NbWMo₂(110) (F4̄3m), 6.7 Å film / PBEsol / DOS within ~0.2 eV of E_F: 1.085 states/eV per atom
Rb2LiCrI6 (P-3m1), (10-10) surface, 6.8 Å film / r2SCAN / ionization potential (IP): 5.5 eV
MgScZrIr (F-43m), (110) surface, 14.1 Å film / vdW-DF2 (remark: doubtful: it includes the strain energy of another functional's geometry) / γ_surf: 0.7 J m-2
SrPdMnGe₂(100) (I4̄m2), 8.5 Å film / HISS / computed band gap: 0.0 eV